In2Ga2N3As (space group Pmm2, No. 25), under biaxial strain of +0.5% in the (100) plane
functional: GGA-PBEsol
elastic strain energy: 0.491 meV atom⁻¹
mean in-plane stress (negative in compression): 1.031 GPa

InAl2N3 (space group Cmc21, No. 36), under biaxial strain of +2% in the (001) plane
functional: PBE0@PBE
theoretical lowest direct bandgap: 3.836 eV

Lu2InGaO6 (space group P-6m2, No. 187)
functional: GGA-PBEsol
lowest zone-centre optic mode frequency (negative when imaginary): -73.50 cm^-1
average high-frequency dielectric constant: 4.247

cubic BaZrO3 (space group Pm-3m), +4.5% biaxial strain in the (001) plane
functional: rigid-ion Morse (force field)
lowest zone-centre optic mode frequency (negative when imaginary): 115.3 cm^-1

Lu (space group P63/mmc)
functional: GGA-PBEsol
lowest zone-centre optic mode frequency (negative when imaginary): 73.30 cm^-1

Ba2ZrGeO6 (space group Amm2, No. 38), same cell size and shape as Pb2ZrGeO6
functional: MACE-MPA-0 (machine-learned potential)
K0: 90 GPa

Ge2ScSb3Se8 (space group C222, No. 21)
functional: GGA-PBEsol
remark: doubtful: the gap is so narrow that the bands may be crossed or inverted
theoretical lowest direct bandgap: 0.227 eV

TiSiC2 (space group P3m1, No. 156), same cell size and shape as ZrSiC2
functional: GW (G0W0 from PBE)
theoretical band gap: 1.45 eV

AuAlS2 (space group P63/mmc, No. 194)
functional: GGA-PBE
electron effective mass m*: 0.30 m0

Cs2PtAuO6 (space group Fm-3m, No. 225), 20 GPa
functional: GGA-PBE
atomic volume: 13.1 Å3/atom

SrCaFe2O6 (space group P4/mmm, No. 123)
functional: SevenNet-l3i5 (machine-learned potential)
remark: without LO-TO splitting
highest optical phonon frequency at Γ: 497 cm^-1

CoPd (space group P4/mmm), +2% biaxial strain in the (001) plane
functional: MEAM (force field)
atomic volume: 13.4 Å3/atom

Fe7Co (space group Cmmm, No. 65)
functional: SCAN
electronic DOS in a window of about ±0.2 eV centered on the Fermi energy: 0.651 states/eV per atom
spin polarisation in the vicinity of the Fermi level: -55.64 %
largest atomic spin magnetic moment: 2.679 Bohr magnetons

IrSn2 (space group Fm-3m, No. 225)
functional: GGA-PBE
electronic DOS in a window of about ±0.2 eV centered on the Fermi energy: 0.460 states/eV per atom
mean Fermi speed: 7.287 10⁵ m/s

W6Mo (space group R-3), +1.5% biaxial strain in the (0001) plane
functional: EAM (force field)
elastic strain energy: 12.00 meV atom⁻¹
mean in-plane stress (negative in compression): 7.969 GPa

hafnium trisulphide (HfS3), 2D slab, biaxially strained in plane by +1.6%
functional: GGA-PBE
conduction band minimum below the vacuum level: 4.88 eV

SnSi4C5 (space group Imm2, No. 44)
functional: HSE06@PBE
theoretical lowest direct bandgap: 1.845 eV

vanadium(IV) oxide (VO2) (space group P42/mnm, No. 136), same cell size and shape as NbO2
functional: r²SCAN
electronic DOS in a window of about ±0.2 eV centered on the Fermi energy: 0.388 states/eV per atom
spin polarisation in the vicinity of the Fermi level: 100 %
largest atomic spin magnetic moment: 1.180 Bohr magnetons

zinc-blende boron monophosphide (space group F-43m, No. 216)
functional: HSE06@PBE
theoretical band gap: 1.98 eV
experiment: band gap 2.0 eV (298 K)

Cu2ZnO4 (space group I41/amd)
functional: r²SCAN
formation enthalpy: -0.89 eV atom⁻¹

WHf2ZrS5Se3 (space group Pm, No. 6)
functional: r²SCAN+D3(BJ)
formation enthalpy: -1.29 eV atom⁻¹

Cd2PCl (space group R3m, No. 160), under biaxial strain of +1.6% in the (0001) plane
functional: GGA-PBEsol
out-of-plane strain ε⊥ for the (0001) orientation: -1.332 %

SrAl2PbO6 (space group P4/mmm, No. 123)
functional: rSCAN
electronic DOS in a window of about ±0.2 eV centered on the Fermi energy: 0.521 states/eV per atom

MgZn2S2Se (space group P3m1, No. 156)
functional: GW (G0W0 from PBEsol)
theoretical band gap: 2.56 eV

Ba4ZnCdSn2 (space group R-3m, No. 166)
functional: SevenNet-0 (machine-learned potential)
K0: 20 GPa

Tl2MgZnH6 (space group Fm-3m, No. 225), under biaxial strain of +2.4% in the (110) plane
functional: PET-MAD-S 1.6 (machine-learned potential)
elastic strain energy: 4.223 meV atom⁻¹
mean in-plane stress (negative in compression): 2.156 GPa

YLuSi2O7 (space group C2, No. 5)
functional: r²SCAN
formation enthalpy: -3.54 eV atom⁻¹

SiGe (space group P3m1), -0.8% biaxial strain in the (0001) plane
functional: GGA-PBEsol
elastic strain energy: 1.760 meV atom⁻¹
mean in-plane stress (negative in compression): -1.633 GPa

lonsdaleite (C) (space group P63/mmc), +1.6% biaxial strain in the (0001) plane
functional: PBE0@PBE
theoretical band gap: 5.16 eV
experiment: unstrained C (phase not stated): band gap 5.5 eV (indirect)

MnPtP (space group P-62m, No. 189)
functional: GGA-PBE
electronic DOS in a window of about ±0.2 eV centered on the Fermi energy: 0.670 states/eV per atom
spin polarisation in the vicinity of the Fermi level: -10.68 %
largest atomic spin magnetic moment: 3.176 Bohr magnetons

Hf2Zr3N5 (space group R-3m, No. 166)
functional: GGA-PBE
atomic volume: 11.9 Å3/atom

lithium bismuthate (LiBiO3) (space group R-3, No. 148)
functional: r²SCAN
atomic volume: 12.4 Å3/atom